Computed values

[DFT-r2SCAN] gold monosulfide (AuS) (Imma, orthorhombic): E_form = -0.08 eV/atom
[r2SCAN+D4] CoGeTe4 (P-3m1, trigonal): E_form = -0.03 eV/atom
[r2SCAN+rVV10] Cs2KSb (F-43m, cubic): E_form = -0.57 eV/atom
[r2SCANh] La3Sc2Ga3O12 garnet: E_form = -3.26 eV/atom